Computed values

crystal; system; functional; remark; mean Bader charge of the cations in cation layer 1, counted inward from the surface and averaged over the two faces [e]; mean Bader charge of the cations in cation layer 2, counted inward from the surface and averaged over the two faces [e]
a free-standing (111) film of 4 cation layers cut from non-polar orthorhombic (Pbcn) HfO2; indexed on a 4.9 × 5.7 × 5.2 Å cell, bare; r²SCAN+rVV10; "not checked against measurements; it may have no barrier to the lower form; only metastable"; 2.61; 2.67